Calculated properties

With r²SCAN, we obtain for an O atom (bonded to 1 In, 1 Ga and 2 Zn; 3.82 Å from the defect) at interstitial H (charge +1; as a hydroxyl; nearest metals Zn at 2.5 Å, Ga at 2.5 Å, In at 2.6 Å, Zn at 2.6 Å and In at 2.9 Å) in InGaZnO4 in the amorphous state (remark: not checked against measurements; a learned potential made the glass; includes a lasting rearrangement of the glass; without the cell's charged background, about 0.2 eV higher per unit of positive charge; with the core hole its sign may differ) an initial-state O 1s core-level binding energy shift relative to the O average in the defect-free film of 0.09 eV and an initial-state contribution to the O 1s binding energy shift, referenced to the same atom with no defect present of -0.27 eV.